Computed values

Q: What does PBE0-D3(BJ)/SMD//B3LYP-D4 give for the aqueous-phase Ge–Ge cleavage reaction of GeH$_2$(GeH$_3$)-GeH$_3$ (a cluster model for Ge) with F⁻ (adduct-free direct pathway, 1 M etchant, 4 added explicit waters) (remark: this method missed its lab check; no saddle was found, so a constrained structure stands in for it)?
A: The ΔG‡ of the first step (concerted Ge–F formation and Ge–Ge cleavage) measured from the separated reactants at 25 °C is 145.9 kJ mol⁻¹ and the relative free energy of TS2 at 25 °C (Ge-O bond formation, separated reactants taken as zero) is 144.5 kJ mol⁻¹.

Q: What does harmonic transition-state theory on RPBE//rev-vdW-DF2 give for IrO(CH$_2$CHCHCH$_2$)(a) → IrO(a) + CH$_2$CHCHCH$_2$(a) on the iridium (100) surface (remark: the surface itself rearranges; only an estimate, as no saddle converged)?
A: The log10 of the forward rate coefficient in s⁻¹ at 200 °C is -0.3, the log10 of the forward rate coefficient in s⁻¹ at 300 °C is 1.8, the log10 of the forward rate coefficient in s⁻¹ at 400 °C is 3.4 and the log10 of the backward rate constant in site⁻¹ s⁻¹ at 300 °C and unit coverages is -9.9.